Calculated properties

[r2SCAN+rVV10] GeSi2O6 [#15]: density = 3.11 g/cm³, energy above competing phases = 69 meV/atom, cohesive energy = 5.99 eV/atom
[r2SCAN] Ag3PO4 [P-43n]: density = 6.37 g/cm³, energy above competing phases = 14 meV/atom [measured: density = 6.37 g/cm³]
[r2SCAN] NaLiHfN2 [#156]: density = 6.48 g/cm³, cohesive energy = 4.85 eV/atom
[r2SCAN] MnAl30HfO48 [#1]: density = 4.42 g/cm³, energy above competing phases = 127 meV/atom, cohesive energy = 6.34 eV/atom
[r2SCAN] Mg2AuI5 [#12]: density = 4.87 g/cm³, energy above competing phases = 34 meV/atom, cohesive energy = 2.55 eV/atom
[r2SCAN+U+rVV10] Ca5Mg4V6O24 [I4122]: density = 3.47 g/cm³, energy above competing phases = -36 meV/atom
[r2SCAN] LiTlO [#62]: density = 7.49 g/cm³, energy above competing phases = 75 meV/atom, cohesive energy = 3.41 eV/atom
[r2SCAN] CoRh2 [#189]: density = 11.18 g/cm³, energy above competing phases = 51 meV/atom, cohesive energy = 5.15 eV/atom, states at Fermi level = 0.97 per eV per atom
[r2SCAN] Sr4Sm4Ga3AlO16 [#2]: density = 6.68 g/cm³, energy above competing phases = 21 meV/atom
[r2SCAN] Zr3V2Si3C [#193]: density = 5.80 g/cm³, energy above competing phases = 25 meV/atom, cohesive energy = 6.20 eV/atom, states at Fermi level = 0.31 per eV per atom
[r2SCAN] Pd9Au2Hg2InSb2 [#38]: density = 12.30 g/cm³, energy above competing phases = 57 meV/atom, cohesive energy = 3.58 eV/atom, states at Fermi level = 0.29 per eV per atom
[r2SCAN] ScHf5N3 [#12]: density = 11.76 g/cm³, energy above competing phases = 75 meV/atom, cohesive energy = 6.93 eV/atom, states at Fermi level = 0.37 per eV per atom
[r2SCANh] Mg23SnW7MoO48 [#1]: density = 5.75 g/cm³
[r2SCAN] Pt2AuSe6 [#12]: density = 8.97 g/cm³, energy above competing phases = 72 meV/atom, cohesive energy = 3.58 eV/atom, states at Fermi level = 0.43 per eV per atom
[r2SCAN+rVV10] Na2Ba4C12H7 [#187]: density = 3.53 g/cm³, energy above competing phases = 40 meV/atom, cohesive energy = 5.08 eV/atom, states at Fermi level = 0.19 per eV per atom
[r2SCAN+U+rVV10] Pb2Mn5O12 [#2]: density = 5.93 g/cm³, energy above competing phases = 25 meV/atom